{"compound": "CdI2-type zirconium ditelluride", "system": "Ti-for-Zr substitution (Ti_Zr), 1 in 9", "method": "rev-vdW-DF2", "density of states within about 0.4 eV of the Fermi level [states/eV per atom]": 0.369}
{"compound": "Ti4CrN5", "space_group": "R-3m, #166", "method": "r2SCAN", "density of states within about 0.4 eV of the Fermi level [states/eV per atom]": 0.371, "spin polarisation near the Fermi level [%]": -7.97, "largest spin moment on one atom [μB]": 2.479}